DFT results

compound, system, theory, remark, elastic stopping cross section at 229 eV [eV Å²], elastic stopping cross section at 687 eV [eV Å²], elastic stopping cross section at 2290 eV [eV Å²], elastic stopping cross section at 6871 eV [eV Å²]
an isolated pair of neutral Pd and Ba atoms, "lowest electronic state found, classical scattering by the repulsive part of the potential, Ba striking Pd at rest, by laboratory energy", scalar-relativistic r2SCAN, not checked against measurements, 585, 1180, 2280, 3710